First-principles data

[r2SCAN] Tc3Si–amorphous HfSiO4 interface (remark: a learned potential made the glass; this method failed a lab check: effective work function on HfO₂): EWF = 4.25 eV
[r2SCAN] Hf3Ru–amorphous HfSiO4 interface (remark: a learned potential made the glass; this method failed a lab check: effective work function on HfO₂): EWF = 3.94 eV
[r2SCAN] CoW–amorphous ZrO2 interface (remark: a learned potential made the glass; this method failed a lab check: effective work function on HfO₂): EWF = 4.26 eV
[r2SCAN] Cu on amorphous HfSiO4 (remark: a learned potential made the glass; this method failed a lab check: effective work function on HfO₂): EWF = 4.50 eV
[r2SCAN] Ta3Ni–amorphous SiO2 interface (remark: a learned potential made the glass): EWF = 4.12 eV, work function of the metal surface exposed by separating the interface = 4.08 eV, unrelaxed work of separation = 2.04 J/m2
[r2SCAN] Co3Sc–amorphous ZrO2 interface (remark: a learned potential made the glass; this method failed a lab check: effective work function on HfO₂): EWF = 3.79 eV
[r2SCAN] Sr3Hf on amorphous SiO2 (remark: a learned potential made the glass): EWF = 2.95 eV, work function of the metal surface exposed by separating the interface = 2.53 eV
[r2SCAN] Ir3Rh on amorphous ZrO2 (remark: a learned potential made the glass; this method failed a lab check: effective work function on HfO₂): EWF = 4.73 eV